r2SCAN+rVV10 run on Tl2Mg3Br8 (space group C2/m) finished: hole mass (at 12° from a) = 0.54 m_e, hole mass (at 12° from the normal to the ab plane) = 1.5 m_e, hole mass (along b) = 2.9 m_e
DFT-r2SCAN run on Sr2Zn2AsP2 (space group C2/m) finished: hole mass (along b) = 0.20 m_e, hole mass (normal to the ab plane) = 0.63 m_e, hole mass (along a) = 8.6 m_e
r2SCAN+rVV10 run on LuBr2Cl (space group C2/m) finished: hole mass (at 3° from [101]) = 0.77 m_e, hole mass (at 5° from [10−1]) = 2.8 m_e, hole mass (along b) = 3.9 m_e
r2SCAN+rVV10 run on PbGe3Br8 (space group R-3m) finished: hole mass (in the ab plane) = 2.1 m_e, hole mass (along c) = 1.5 m_e
r2SCAN+rVV10 run on rubidium manganese gold sulfide (RbMnAuS2) (space group Cmme) finished: hole mass (along a) = 0.38 m_e, hole mass (along c) = 2.0 m_e, hole mass (along b) = 3.5 m_e
DFT-r2SCAN run on Ca5(BO3)3F (space group Cm) finished: hole mass (at 26° from the normal to the bc plane) = 2.0 m_e, hole mass (along b) = 4.3 m_e, hole mass (at 26° from c) = 25 m_e
DFT-r2SCAN run on SrBi2O4 (space group I41) finished: hole mass (in the ab plane) = 1.9 m_e, hole mass (along c) = 12 m_e
DFT-r2SCAN run on Na2TiSiS5 (space group Cmc2_1) finished: hole mass (along a) = 0.38 m_e, hole mass (along c) = 6.6 m_e
r2SCAN+U run on LiFePO4 (space group Pnma) finished: hole mass (along c) = 16 m_e
DFT-r2SCAN run on silver copper fluoride (AgCuF5) (space group P-1) finished: hole mass (at 4° from [01−1]) = 0.32 m_e, hole mass (at 8° from [011]) = 2.5 m_e, hole mass (at 8° from the normal to the bc plane) = 14 m_e
r2SCAN+U run on praseodymium cobalt platinum oxide (Pr2CoPtO6) (space group P2_1/c) finished: hole mass (at 16° from the normal to the ab plane) = 1.4 m_e, hole mass (along b) = 2.7 m_e, hole mass (at 16° from a) = 3.1 m_e
r2SCAN+U+rVV10 run on lithium calcium manganese iodide (Li2CaMnI6) (space group R3) finished: hole mass (in the ab plane) = 2.9 m_e, hole mass (along c) = 5.9 m_e
r2SCAN+U run on ordered Na1.5Li0.5MoO3 (space group P-1) finished: hole mass (at 8° from [1−10]) = 2.4 m_e, hole mass (at 19° from the normal to the ab plane) = 8.8 m_e, hole mass (at 9° from [111]) = 14 m_e
DFT-r2SCAN run on silver gallium molybdenum oxide (AgGaMo2O8) (space group P-3m1) finished: hole mass (along c) = 9.8 m_e
r2SCAN+U run on calcium manganese oxide (CaMnO3) (space group R-3) finished: hole mass (in the ab plane) = 4.8 m_e, hole mass (along c) = 7.0 m_e
r2SCAN+rVV10 run on C12H17NO5S (space group P-1) finished: hole mass (at 21° from [101]) = 8.2 m_e, hole mass (at 30° from [10−1]) = 18 m_e
DFT-r2SCAN run on Cs3NaNp2O9 (space group P-3m1) finished: hole mass (in the ab plane) = 3.0 m_e, hole mass (along c) = 4.4 m_e
DFT-r2SCAN run on Ba3CaTiWO9 (space group P6_3mc) finished: hole mass (in the ab plane) = 2.5 m_e, hole mass (along c) = 6.6 m_e
r2SCAN+U run on CaLaCrWO6 (space group Pc) finished: hole mass (along b) = 1.8 m_e, hole mass (at 3° from a) = 2.5 m_e, hole mass (at 3° from the normal to the ab plane) = 20 m_e
r2SCAN+rVV10 run on PoS2 (space group C2/m) finished: hole mass (along b) = 0.23 m_e, hole mass (at 12° from c) = 0.30 m_e, hole mass (at 12° from the normal to the bc plane) = 0.99 m_e
r2SCAN+rVV10 run on Se (space group P3_221) finished: hole mass (in the ab plane) = 3.2 m_e, hole mass (along c) = 0.83 m_e; vs measured: Se (trigonal, P3121): hole mass = 1.4 m_e (density-of-states)
DFT-r2SCAN run on Cu2Mg7O9 (space group P-1) finished: hole mass (at 4° from a) = 4.4 m_e, hole mass (at 11° from b) = 19 m_e, hole mass (at 11° from the normal to the ab plane) = 40 m_e
DFT-r2SCAN run on Pb2HfO6 (space group P42/mnm) finished: hole mass (in the ab plane) = 1.9 m_e, hole mass (along c) = 2.2 m_e
r2SCAN+rVV10 run on potassium bismuth neptunium sulfide (K2BiNpS4) (space group P2/m) finished: hole mass (along b) = 4.4 m_e